First-principles data

At the harmonic transition-state theory on RPBE//rev-vdW-DF2 level, the reaction Mo(CH2CHCH2)Cp(CO)2* → Mo(CH2CHCH2)(CO)2* + (Cp)* on Mo(321) shows a log10 k_b (s⁻¹ per site, unit coverages) at 300 °C of -8.7 and a log10 of the reactive sticking coefficient at 300 °C of 0.0.
At the harmonic transition-state theory on optB88-vdW//rev-vdW-DF2 level, cleavage of SiCl4* into SiCl3* + Cl* on a δ-Ni2Si(100) slab (cell axes b < a < c) terminated by Ni and pre-covered by 13.4 Si per nm² (1.05 nm² surface supercell) (remark: the same calculation in rev-vdW-DF2 missed its lab check on clean surfaces' barriers; the surface itself rearranges; the saddle is mainly another motion than the bond's breaking) shows a log10 k_b (s⁻¹ per site, unit coverages) at 300 °C of -5.1.
At the harmonic transition-state theory on optB88-vdW//rev-vdW-DF2 level, Si3H8* + I* → SiH3SiH2SiH2* + HI* over the Mo/Si-terminated (110) face of tetragonal MoSi2 (remark: the same calculation in rev-vdW-DF2 missed its lab check on barriers; a bond is so stretched that an adsorbate may be little more than its pieces) shows a log10 k_b (s⁻¹ per site, unit coverages) at 300 °C of 12.8.
According to harmonic transition-state theory on rev-vdW-DF2, *RuO(C6H6) → *Ru(C6H6) + *O over Ru(10-11) (remark: this method missed its lab check on barriers; an adsorbate's ring lies on the surface, and has nearly left its metal; close to its periodic image, so may depend on the cell's size) has a log10 k_b (s⁻¹ per site, unit coverages) at 300 °C of 7.4.
At the harmonic transition-state theory on RPBE//rev-vdW-DF2 level, Rh(CH2CHCH2)(CO)2* + H* → Rh(CO)2* + CH3CHCH2* on Rh(111) (remark: a ligand is bound by another atom than usual; DFT didn't follow the whole path) shows a log10 k_b (s⁻¹ per site, unit coverages) at 300 °C of 4.1.
According to harmonic transition-state theory on r²SCAN+rVV10//rev-vdW-DF2, the reaction Ir(cod)(Cp)* + O* → Ir(cyclo[CCHCHCHCH])(cod)* + OH* on Ir(100) (cod: 1,5-cyclooctadiene) (remark: the same calculation in rev-vdW-DF2 missed its lab check on barriers; an adsorbate's ring lies on the surface, and has nearly left its metal) has a log10 k_b (s⁻¹ per site, unit coverages) at 300 °C of -24.5.
At the harmonic transition-state theory on RPBE//rev-vdW-DF2 level, bond scission SiH2I2* → SiH2I* + I* on Ru/Si-terminated CsCl-structure RuSi(110) bearing 6.2 coadsorbed CO per nm² (0.97 nm² surface supercell) (remark: the saddle has no imaginary mode on a rigid slab) shows a log10 k_b (s⁻¹ per site, unit coverages) at 300 °C of -6.9 and a base-10 logarithm of the reaction probability per incident gas molecule at 300 °C, if not blocked by the layer of -22.7.
At the harmonic transition-state theory on r²SCAN+rVV10//rev-vdW-DF2 level, the decomposition of chemisorbed or physisorbed Hf(NH3)Cl2 to surface-bound Hf(NH3)Cl and Cl on Hf/N-terminated HfN(100) (remark: the same calculation in rev-vdW-DF2 missed its lab check on barriers; a lower minimum than the products' lies just after the saddle) shows a log10 k_b (s⁻¹ per site, unit coverages) at 300 °C of 9.5.
At the harmonic transition-state theory on r²SCAN+rVV10//rev-vdW-DF2 level, adsorbed SiH2Cl2 → adsorbed SiHCl2 + adsorbed H on Co/Si-terminated CoSi(100) bearing 3.2 Me-amd ligands per nm² (1.56 nm² cell, Me-amd: N,N'-dimethylacetamidinate) (remark: the same calculation in rev-vdW-DF2 missed its lab check on clean surfaces' barriers; the layer rearranges into a lower form than its reference; the layer has a lower arrangement that the search missed; only an estimate, as no saddle converged; the slab's lower magnetic state isn't used) shows a log10 k_b (s⁻¹ per site, unit coverages) at 300 °C of 7.4.
At the harmonic transition-state theory on RPBE//rev-vdW-DF2 level, the reaction IrF* → Ir* + F* on Si-terminated IrSi(011) (axes b < a < c) precovered with 5.1 F per nm² (1.57 nm² surface supercell) (remark: the surface itself rearranges; the layer rearranges into a higher form than its reference, and a lower one may exist; an adsorbed state may be short-lived) shows a log10 k_b (s⁻¹ per site, unit coverages) at 300 °C of 9.5.
At the harmonic transition-state theory on RPBE//rev-vdW-DF2 level, the surface reaction SiH3N(C(CH3)(NCH3))(CH3)(ads) → Me-amd(ads) + SiH3(ads) on CoSi2(110) (Co/Si termination) (Me-amd: N,N'-dimethylacetamidinate) (remark: it probably has a faster way to split; DFT didn't follow the whole path) shows a log10 k_b (s⁻¹ per site, unit coverages) at 300 °C of -4.5 and a log10 of the reactive sticking coefficient at 300 °C of -14.1.
According to harmonic transition-state theory on r²SCAN+rVV10//rev-vdW-DF2, the reaction Cu(acac)* → Cu(CH3C(O)CHC(CH2)O)* + H* on Al/Cu-terminated θ-CuAl2(101) (acac: acetylacetonate) (remark: the same calculation in rev-vdW-DF2 missed its lab check on barriers; a lower minimum than the products' lies just after the saddle) has a log10 k_b (s⁻¹ per site, unit coverages) at 300 °C of 5.7.
According to harmonic transition-state theory on RPBE//rev-vdW-DF2, Si3H8(ads) → SiH3SiH2(ads) + SiH3(ads) on C54-TiSi2(131), Si/Ti-terminated, Miller indices referred to axes a < b < c (remark: an adsorbate has partly split; it probably has a faster way to split; only an estimate, as no saddle converged) has a log10 k_b (s⁻¹ per site, unit coverages) at 300 °C of -0.7.